Within r2SCAN+rVV10, NiScAlS4 [Pnma] is found to have a density of 3.24 g/cm³, an energy above competing phases of 45 meV/atom and a cohesive energy of 4.94 eV/atom. N4 Si2 Ti1 [I-42d, tetragonal] was studied in DFT (r2SCAN), where its density equals 3.63 g/cm³, its energy above competing phases equals 194 meV/atom and its cohesive energy equals 5.97 eV/atom. Ag1 Ge1 Si1 Te4 [C2, monoclinic] (ISPIN = 1) was studied in r2SCAN+rVV10, where its density equals 5.67 g/cm³, its cohesive energy equals 3.19 eV/atom and its states at Fermi level equals 0.174 per eV per atom. Within r2SCAN+rVV10, F7 Ir1 Te1 [Cmmm, orthorhombic] is found to have a density of 5.54 g/cm³, an energy above competing phases of 282 meV/atom and a cohesive energy of 3.49 eV/atom. N2 O1 Ta2 [Pca2_1, orthorhombic] was studied in DFT (r2SCAN), where its density equals 11.92 g/cm³, its energy above competing phases equals 58 meV/atom, its cohesive energy equals 7.46 eV/atom and its states at Fermi level equals 0.01 per eV per atom. Within DFT (r2SCAN), calcium magnesium oxide (CaMgO2) [P2_1/c, monoclinic] is found to have a density of 3.25 g/cm³, an energy above competing phases of 77 meV/atom and a cohesive energy of 5.39 eV/atom. Fe1 O4 Zr1 [P1, triclinic] was studied in r2SCAN+U, where its density equals 4.86 g/cm³ and its energy above competing phases equals 73 meV/atom. Mg1 O4 Sn1 Zr1 [I4/mmm, tetragonal] was studied in r2SCAN+rVV10, where its density equals 5.03 g/cm³, its energy above competing phases equals 181 meV/atom and its cohesive energy equals 5.97 eV/atom. Within DFT (r2SCAN), B2 K3 Nb2 O12 Os1 [Amm2, orthorhombic] is found to have a density of 4.56 g/cm³, an energy above competing phases of 14 meV/atom and a cohesive energy of 5.91 eV/atom. Within DFT (r2SCAN), Ge2 Sc1 W1 [Cmmm, orthorhombic] is found to have a density of 8.99 g/cm³, an energy above competing phases of 48 meV/atom, a cohesive energy of 5.34 eV/atom and a states at Fermi level of 0.37 per eV per atom. Au1 Fe1 Ni2 [P-1, triclinic] was studied in DFT (r2SCAN), where its density equals 12.07 g/cm³, its energy above competing phases equals 35 meV/atom, its cohesive energy equals 4.41 eV/atom and its states at Fermi level equals 0.52 per eV per atom. Fe1 Ge2 Lu1 [Cmcm, orthorhombic] was studied in DFT-PBEsol, where its density equals 9.23 g/cm³ and its states at Fermi level equals 0.61 per eV per atom. Within r2SCAN+rVV10, YRu3P4 [P21/m] is found to have a density of 7.06 g/cm³, an energy above competing phases of 67 meV/atom, a cohesive energy of 5.74 eV/atom and a states at Fermi level of 0.28 per eV per atom. germanium nitride (Ge3N4) [P31c, trigonal] was studied in DFT (r2SCAN), where its density equals 5.24 g/cm³ and its cohesive energy equals 4.56 eV/atom. Measurements on Ge3N4 (P31c) find a density of 5.25 g/cm³ (α). Within DFT (r2SCAN), Cu1 Ni1 Si2 [P-42m, tetragonal] is found to have a density of 5.89 g/cm³, an energy above competing phases of 21 meV/atom, a cohesive energy of 4.73 eV/atom and a states at Fermi level of 0.26 per eV per atom. Within DFT (r2SCAN), C1 Ga3 [P-1, triclinic] is found to have a density of 5.16 g/cm³, an energy above competing phases of 54 meV/atom, a cohesive energy of 3.98 eV/atom and a states at Fermi level of 0.21 per eV per atom.